Formula & Case & Theory & Remark & Alloy formation energy referenced to the corresponding Bi₅SbTe₉ and Bi₅SbSe₉ sheets [meV atom⁻¹] \\
\hline
Bi₅SbTe₃Se₆ & free-standing 2D crystal & HSE06 hybrid DFT & doubtful: it includes the strain energy of another functional's geometry & 19.71 \\